| formula | space group | method | average volume per atom [Å3/atom] |
|---|---|---|---|
| In3Pd | Cmcm | GGA-PBEsol | 23.0 |
| Cu2ZnGeTe4 | I-4 | r²SCAN+D3(BJ) | 26.7 |